Simulation summary

The band of the antisymmetric Ru-C stretch of CH bonded to two C and Ru (mixed with the skeletal bend at CH bonded to two C and Ru; one mode per cell) at the reacting site after the step O-H* + Ru(EtCp)(dmpd) → O-Ru(EtCp)* + Hdmpd (dmpd = 2,4-dimethylpentadienyl) on alpha-cristobalite SiO₂ (101) surface carrying 4.9 × 10¹⁴ single silanols/cm² (lateral cell size 1.6 nm²) was studied in r2SCAN+rVV10 (remark: such values missed their lab check in r2SCAN+rVV10; the product may have lower forms), where its harmonic wavenumber equals 489 cm-1 and its harmonic wavenumber with D in place of H equals 459 cm-1.
The band of the symmetric C-H stretch of CH3 bonded to C (one mode per cell) at the reacting site after the step Si-H* + Si(nPr)(OMe)3 → Si-Si(nPr)(OMe)2* + MeOH on H-passivated Si(100)-2×1 surface made up of H–Si–Si–H dimers (lateral cell size 1.2 nm²) was studied in rev-vdW-DF2 (remark: the product may have lower forms), where its harmonic wavenumber equals 2930 cm-1.